compound & space group & system & method & remark & result \\
\hline
HfO₂ & Pca2₁, no. 29 & defect pair of hafnium-site silicon and hafnium-site yttrium, charge 0, spin 1/2, about C1 symmetry, nucleus: O with 2 Hf at 1.99 to 2.05 Å and 1 O at 2.19 Å, with the most spin & PBEsol on HSE06 geometries & a lower, rearranged state exists; the electron may be partly the host's own & Fermi contact hyperfine coupling a_iso of ¹⁷O -25.6 MHz; anisotropic ¹⁷O hyperfine coupling constant b (A∥ = a + 2b) -78.4 MHz; ¹⁷O quadrupole coupling constant -7.99 MHz; Voronoi spin population of the atom 0.501 electrons \\
amorphous Ga2O3 & - & O atom (bonded to 4 Ga; 2.93 Å from the defect) at interstitial H (charge -1; as a hydroxyl; nearest metals Ga at 2.4 Å, Ga at 2.6 Å, Ga at 2.8 Å, Ga at 2.8 Å and Ga at 2.9 Å) & HSE06 on r²SCAN geometries & such values missed their lab check; a learned potential made the glass; metals trap two of the electrons; the sign means little, as η is near 1 & C_Q(¹⁷O) 2.05 MHz \\
bare Ge(100), with buckled dimers (p(2×2)) & - & F atom (bonded to Ge of the surface; F-surface Ge 1.77 Å) of reacted SF4 (split into F2S (on Ge) and 2 × F (on Ge)), coverage 0.78 per nm² & r²SCAN ΔSCF on r²SCAN+rVV10 geometries & not checked against measurements; other products may be lower & EB(F 1s) minus mean EB of the 4 F bonded to S in gaseous SF₄ -5.44 eV; initial-state contribution to the F 1s core-level shift relative to F bonded to S in gaseous SF₄, a mean over 4 such atoms -2.73 eV; final-state (screening) contribution to the F 1s binding-energy shift relative to F bonded to S in gaseous SF₄, averaged over 4 such atoms -2.71 eV \\
In-Zn-O in the amorphous phase (In:Zn at. ratio 1:5) & - & Zn atom (bonded to 4 O; 3.31 Å from the defect) at an O vacancy (charge +2; the missing O was bonded to 4 Zn; nearest metals Zn at 1.7 Å, Zn at 2.4 Å, Zn at 2.7 Å, Zn at 2.9 Å and In at 3.1 Å) & HSE06 on r²SCAN geometries & such values missed their lab check; a learned potential made the glass; includes a lasting rearrangement of the glass & C_Q (e²qQ/h) of ⁶⁷Zn -24.3 MHz \\
one N atom on free-standing monolayer h-BN with a four-atom hole (one N and its three neighbours) & - & - & RPBE-D3(0) on r²SCAN+rVV10 geometries & barely checked against measurements & binding energy at the most stable site (relative to the free atom, positive if bound) 6.91 eV; deepest-site energy referenced to half the gas-phase N₂ energy, negative if favorable -1.88 eV; deepest-site energy with respect to the adsorbed atom on the undefected layer -6.49 eV \\
Si(100)-(2×1):H with H–Si–Si–H dimers & - & C atom (in C9H17N2Zr; bonded to H, 2 C and Zr; one of 5 alike) of the adsorbed product of the step Si-H* + ZrCp(NMe2)3 → Si-Zr(C5H5)(NMe2)2* + HNMe2, coverage 0.85 per nm² & r²SCAN ΔSCF on r²SCAN+rVV10 geometries & its lab check passed, but had no case like this; the product may have lower forms & C 1s core-level binding energy (CLBE, from the surface's pre-adsorption vacuum level, aligned to one measured peak) 289.70 eV \\
all-amorphous HfO₂-on-InGa₃Zn₂O₈ stack & - & model's 7 O atoms bonded to two Hf and one Zn in the amorphous HfO2 in a stack & PBEsol on HSE06 geometries & atoms' shifts narrowly missed their lab check; one small model of the interface & mean O 1s chemical shift (initial state) from the average binding energy in the bulk-like region of the amorphous HfO₂ 0.16 eV; minimum O 1s binding-energy shift in the initial-state approximation, referenced to the mean line inside the amorphous HfO₂ layer -0.04 eV; highest initial-state contribution to the oxygen 1s binding-energy shift relative to the mean line inside the a-HfO₂ 0.49 eV \\
TiSi2 & Cmcm & interstitial Ga & r2SCAN meta-GGA & not checked against measurements; it pushes an atom of Si off its site & Ga defect formation energy (reference: elemental bulk Ga) 4.29 eV \\
reaction Ni(CH2CHCH2)(Cp)* → Ni(CH2CHCH2)* + (Cp)* on Al/Ni-terminated NiAl(110) precovered with 12.8 Al per nm² & - & 0.94 nm² cell & r²SCAN+rVV10//rev-vdW-DF2 & the same calculation in rev-vdW-DF2 missed its lab check on clean surfaces' barriers; the barrier may be far too high, as the path may not begin at the reactant's lowest pose; the saddle has no imaginary mode on a rigid slab; DFT didn't follow the whole path; it binds differently on the clean surface; the clean surface's value is doubtful & coverage-induced shift of the transition-state energy from its clean-surface value, both relative to the gas phase -1.46 eV \\
anatase TiO₂ & I4₁/amd, no. 141 & titanium-site tin, net spin 1 μB at charge +1 and 0 μB at charge 0 & DD-r²SCAN & the host also self-traps holes; such values missed their lab check & optical ionization energy (vertical) for hole detrapping from charge +1 2.16 eV \\
ordered In₀.₁₂₅Al₀.₈₇₅N & Cm, no. 8 & indium-site cerium, an ordered alloy & r2SCAN meta-GGA & this charge state isn't settled & Bader charge of the Ce atom in charge state +2 2.03 e \\
homogeneous gas-phase protolytic reaction between CrO₂Cl₂ and N₂H₄ producing CrO₂(NH₂NH)Cl and HCl & - & - & ωB97M-V//ωB97X-D3(BJ) & this method missed its lab check on activation energies & H(TS) − H(separated reactants) at 298 K on the singlet (S = 0) surface 16.6 kJ/mol \\
a shorted capacitor of wurtzite Al0.67Sc0.33N (0001) between Ti-ended TiN(111) electrodes & - & 8 cation planes thick, ordered alloy with zigzag chains of the rarer cation, rock-salt TiN strained to fit the film, abrupt single-domain model, with W in place of the metal of the electrode's first plane at its top interface & PBEsol on r²SCAN+rVV10 geometries & not checked against measurements; the electrode is strained by up to 5.6%; an electrode reconstructed & Δ[(φn,top + φn,bottom)/2] between polarization states (up − down) -0.14 eV; [E(P↑) − E(P↓)]/A -0.96 J/m2 \\
AlN & - & defect pair of aluminum-site hafnium and aluminum-site scandium, charge -1, spin 1, about Cs symmetry, nucleus: N with 2 Al at 1.80 Å, 1 Hf at 2.05 Å and 1 Sc at 2.15 Å, 2.05 Å from the atom with the most spin & DD-PBE0 on HSE06 geometries & - & ¹⁴N Fermi contact hyperfine constant -1.63 MHz; nitrogen-14 anisotropic hyperfine parameter (A∥ − a)/2 -0.85 MHz; CQ(¹⁴N) -0.72 MHz; Voronoi spin population of the atom 0.097 electrons \\
zincblende Zn₀.₆₇Mg₀.₃₃O with 8.33% Ca cation substitution & - & stress-free, one quasi-random Zn28Mg16Ca4O48 cell & r2SCAN meta-GGA & not checked against measurements & unit-cell dimension a 4.603 Å \\
selenium-doped GaAlAs₂ (P-4m2) containing 6.8×10²⁰ cm⁻³ of substitutional Se_As (3.12% of that sublattice) & - & ordered alloy, periodic array of neutral dopants, at the undoped r2SCAN lattice, no spin-orbit coupling & r2SCAN meta-GGA & the same calculation in HSE06 missed its lab check & calculated Δ(EC − EV) of the pristine host with the same density n of jellium-compensated electrons -0.003 eV \\
the reaction Ir(cod)(Cp)* + O* → Ir(cyclo[CCHCHCHCH])(cod)* + OH* on Ir(100) & - & cod: 1,5-cyclooctadiene & harmonic transition-state theory on r²SCAN+rVV10//rev-vdW-DF2 & the same calculation in rev-vdW-DF2 missed its lab check on barriers; a lower minimum lies just before the saddle & log10(kf/s⁻¹) at 200 °C, per site at unit coverages 9.3; log10(kf/s⁻¹) at 300 °C, per site at unit coverages 9.9; log10(kf/s⁻¹) at 400 °C, per site at unit coverages 10.2 \\
amorphous In-Ga-Zn oxide (In:Ga:Zn = 1:1:2) & - & In atom (with a share of the trapped electrons; neighbours O at 2.13, 2.18, 2.24 and 2.39 Å; nearest metal Ga at 2.73 Å; 1.68 Å from the defect) at an O vacancy (charge 0; the missing O was bonded to 2 In and 1 Ga; nearest metals Ga at 1.5 Å, In at 1.7 Å, In at 2.2 Å, Ga at 3.3 Å and Ga at 3.5 Å) & LAK on r²SCAN geometries & such values missed their lab check, which had only other elements; a learned potential made the glass & ¹¹⁵In nuclear quadrupole coupling constant (C_Q) -237 MHz; asymmetry parameter of the nuclear quadrupole interaction 0.25 \\
surface reaction HCOOH* → HCOO* + H* over Ru(101̄5) in the presence of 1.8 adsorbed acac groups per nm² & - & 1.69 nm² cell, acac: acetylacetonate & r²SCAN+rVV10//rev-vdW-DF2 & the same calculation in rev-vdW-DF2 missed its lab check on clean surfaces' barriers; the barrier may be far too high, as the path may not begin at the reactant's lowest pose; the clean surface's value is doubtful; the clean surface's cell may differ in width & coverage-induced shift of the transition-state energy from its clean-surface value, both relative to the gas phase -0.35 eV \\
Si-terminated Mo₅Si₃(110) with an adsorbed P atom & - & - & rev-vdW-DF2 & this method missed its lab check & formation energy relative to PH₃(g) and H₂(g) -1.35 eV \\
pristine Al(111) & - & adsorbed product of the step Pt(MeCp)Me3 → Pt(MeCp)Me2* + Me*, coverage 0.91 per nm² & r²SCAN on r²SCAN+rVV10 geometries & the product may have lower forms & work function Φ of the adsorbate/substrate system 3.75 eV \\
diamond (C) & - & zinc at a substitutional site, charge -1, spin 1/2, about C3v symmetry, nucleus: C with 3 C at 1.49 to 1.51 Å and 1 Zn at 1.78 Å, 2.93 Å from the atom with the most spin, mean of 3 alike & r²SCAN on HSE06 geometries & in a test radical the isotropic part was over 25% off the all-electron value & ¹³C isotropic hyperfine parameter a_iso 6.35 MHz; b(¹³C) (where A∥ = a + 2b) 6.52 MHz \\
In-on-Al substitutional defect near the amorphous Al₂O₃/amorphous In₃GaZn₂O₈ heterointerface & - & 1.0 Å into the amorphous Al2O3 from interface 2, at a site bonded to 5 O, Fermi level at the VBM of amorphous In3GaZn2O8, against tetragonal In and fcc Al & r2SCAN meta-GGA & one site in one model; not checked against measurements & defect formation energy E_f for q = 0 3.11 eV \\
interfacial diffusion of N at the Ir(111)/TaN(0001) coincidence interface with Ta-terminated WC-type TaN & - & matched at 16:13 surface cells, rotated by 13.9°, TaN strained by 2.7% and 2.7% & DFT (PBEsol) & the same calculation in r2SCAN missed its lab check; an idealized interface & segregation energy referenced to the solute's lowest-energy site in bulk Ir (negative values favor segregation) -3.09 eV \\
clean GaN (101̄0) facet & - & reaction H2O(g) → OH* + H* (dissociative adsorption; OH goes to the Ga atom and H to the N atom) at two top atoms that face each other across a trough (bare Ga and bare N), 1.32 nm² cell & r²SCAN+rVV10 & this method missed its lab check on barriers; no saddle was found & ΔE‡ (from the start of the path) 0.00 eV \\
polar orthorhombic (Pca21) Hf0.25Zr0.75O2 with Y on 6.25% of the cation sites and compensating vacancies on 1.56% of the O sites & - & stress-free, one quasi-random Zr23Hf7Y2O63 cell & r²SCAN+rVV10 & - & unit-cell dimension a 5.272 Å; b-axis length 5.066 Å; cell parameter c 5.101 Å \\
Ruddlesden-Popper Sr₄Ti₃O₁₀ with 2 Sr replaced by La and 2 Ti replaced by Sc per 2 formula units & - & lowest arrangement found, stress-free, space group P1 & DD-PBE0 on r²SCAN+rVV10 geometries & not checked against measurements; the Ruddlesden-Popper cell can't hold tilts that may lower it & calculated band gap Eg 3.8 eV \\
monoclinic ZrO2 & P21/c & Nb on Zr's site next to Y on Zr's site, in its lowest form at each charge & HSEsol & not checked against measurements & (+/0) thermodynamic transition level above the valence band edge 0.30 eV; pressure coefficient of ε(+1/0) − EV 7 meV/GPa; d[EC − ε(+1/0)]/dP 0 meV/GPa \\
reaction Rh(C2H4)2(acac)* → Rh(C2H4)(acac)* + C2H4* on Rh(111) precovered with 11.4 Al per nm² & - & 1.57 nm² cell, acac: acetylacetonate & harmonic transition-state theory on r²SCAN+rVV10//rev-vdW-DF2 & the same calculation in rev-vdW-DF2 missed its lab check on clean surfaces' barriers; the layer has a lower arrangement that the search missed; the barrier may be far too high, as the path may not begin at the reactant's lowest pose; the surface itself rearranges; the energy of spin polarization is rev-vdW-DF2's; the search may have missed a lower arrangement of the layer; the slab's lower magnetic state isn't used; may be too fast, as any rise to the separated fragments isn't counted & log10 of the reactive sticking probability at 300 °C 0.0 \\
α-cristobalite SiO₂(101) with 4.9 OCH₃ per nm² & - & etch step (*O)3Si(OCH3) + H2O(g) → (*O)2Si(OCH3)(OH) + *OH (H2O breaking the Si-O back bond), 1.63 nm² cell & transition-state theory on RPBE//r²SCAN+rVV10 & r2SCAN+rVV10 missed its lab check on barriers & log10 reaction rate (s⁻¹ per free site, from gas, 1 Torr, 25 °C) -27.4; log10 reaction rate (s⁻¹ per free site, from gas, 1 Torr, 250 °C) -14.9; log10 reaction rate (s⁻¹ per free site, from gas, 1 Torr, 600 °C) -8.1 \\
α-TeO2 & P41212 & Pd on Te's site & HSE06 hybrid DFT & this charge state isn't settled & distance between Pd and its nearest neighbor O in the -2 charge state 2.01 Å; displacement of Pd from the lattice site in charge state -2 0.57 Å; distance between Pd and its nearest neighbor O in the -3 charge state 2.12 Å; displacement of Pd from the lattice site in charge state -3 0.63 Å; distance between Pd and its nearest neighbor O in the -4 charge state 2.07 Å; displacement of Pd from the lattice site in charge state -4 1.03 Å \\
CH₃ adsorbed at 1.8 C₆H₆ nm⁻² precoverage on the Si-terminated tetragonal MoSi₂(112) surface & - & 1.65 nm² cell & RPBE//rev-vdW-DF2 & the same calculation in rev-vdW-DF2 missed its lab check on clean surfaces; an adsorbed state may be short-lived; the clean surface's cell may differ in width & change in E_ads with respect to the pristine surface (positive = less strongly bound) 0.36 eV \\